DFT results

Mg2Si5O12 (space group C222) / r²SCAN / optical permittivity ε_opt: 2.28 / frequency of the lowest Γ-point optical mode: -57 cm^-1 / max. Gamma-point phonon frequency (incl. LO/TO splitting): 1230 cm^-1
zinc tungsten oxide (space group C2/m) / r²SCANh / magnetic moment per atom: 0.00 μB/atom
ScBiO4 (space group I-4m2) / HSE06 / mean atomic volume: 14.5 Å3/atom
B1 calcium monotelluride / r²SCANh, of the electrons alone, at long wavelengths / optical birefringence: 0.000 / n: 2.375